First-principles data

## Mg2LaBiO6 (space group R3)
r2SCAN results
E_f: -2.5 eV/atom

## Pt3Ge (space group I4/mcm), under 9 GPa pressure
MS-B86bl results
computed band gap: 0.0 eV

## ReMo3O12 (space group Im-3m)
r2SCAN results
electronic DOS in a window of about ±0.4 eV centered on the Fermi energy: 0.123 states/eV per atom

## C2F3N (space group P21/c), under 1.5 GPa pressure
LDA results
remark: doubtful
conduction-band effective mass: 2.82 m0

## Ni3RhPt2 (space group P3m1)
MACE-MPA-0 (machine-learned potential) results
lowest optical-branch frequency at the BZ center (negative for an imaginary mode): 30.76 cm^-1

## CaB2Se4 (space group Cccm)
PBEsol results
remark: without LO-TO splitting
top zone-centre optical mode: 718 cm^-1

## half-Heusler MgPtSn
rVV10 results
elastic modulus C44: 29.55 GPa
ν_H: 0.350
v_L (polycrystal): 3.794 km/s
transverse wave speed c_T in a polycrystalline solid: 1.821 km/s
elastic-constant Debye temperature T_D: 217.7 K

## TiVSn2S8 (space group P-3m1)
rVV10 results
elastic modulus C13: 17.75 GPa
elastic modulus C33: 37.66 GPa
elastic modulus C44: 9.81 GPa
max. atomic spin moment m_s: 1.146 μB
ν_H: 0.273

## SrLa2Te2F4 (space group I4/mmm), under uniaxial strain of -1% in the [001] direction
PBEsol results
conduction-band effective mass: 0.44 m0

## LiCd2AlTe4 (space group I-42m)
PBEsol results
lowest optical-branch frequency at the BZ center (negative for an imaginary mode): 40.57 cm^-1

## RbPuCO5 (space group P63/mmc)
PBEsol results
remark: doubtful
conduction-band effective mass: 4.72 m0

## HfWO4 (space group I41md)
vdW-DF-cx results
electronic DOS in a window of about ±0.4 eV centered on the Fermi energy: 0.391 states/eV per atom

## Ga2TeSe4 (space group I4/m), +2% uniaxial strain along [001]
SCAN+rVV10 results
conduction-band effective mass: 0.23 m0

## PdNi3GeSi3 (space group R3)
r2SCAN results
electronic DOS in a window of about ±0.2 eV centered on the Fermi energy: 0.339 states/eV per atom

## Hf2CoAl3 (space group Cmmm)
SOGGA11 results
E_f: -0.3 eV/atom

## Ti2PtAl3 (space group P63/mmc), (0001) biaxial strain, ε = +3%
LDA results
remark: doubtful
net magnetization: 0.0 Bohr magnetons per atom